Simulation summary

We ran r²SCAN on CoPdSi2 (space group P2_1, #4) and found that its average distance between Pd and its 13 nearest neighbours is 2.657 Å. We ran r²SCAN on Co2NiPdSi4 (space group P1) (1 + 1 superlattice) and found that its average distance between Pd and its 13 nearest neighbours is 2.611 Å.